The reaction aniline → NHPh* + H* (by N-H scission, opening one of the surface's Si-O bonds) on dried a-SiO2 substrate with strained Si exposed at the surface and free OH at 1.4 groups/nm² (1.45 nm² supercell) was studied in rev-vdW-DF2//r2SCAN+rVV10 (remark: not checked against measurements; one patch of a glass that a learned potential made; the slab has a lower form), where its final-state energy with products adsorbed, relative to reactants at infinite separation equals -1.82 eV. Within optB88-vdW//rev-vdW-DF2, the reaction C2H6* → C2H5* + H* on Ru(0001) (remark: not checked against measurements) is found to have a ΔE_r (each adsorbed species calculated separately) of -0.13 eV. Within r2SCAN+rVV10//rev-vdW-DF2, the reaction SiHF3* → SiF3* + H* on Mo(111) (remark: not checked against measurements) is found to have a ΔE_r (each adsorbed species calculated separately) of -2.23 eV. Within RPBE//rev-vdW-DF2, the surface dissociation step Ti(NH3)Cl4* + * → Ti(NH3)Cl3* + Cl* on N/Ti-terminated TiN(100) (remark: this method puts whole depositions too far uphill) is found to have a ΔE_r (each adsorbed species calculated separately) of 0.71 eV.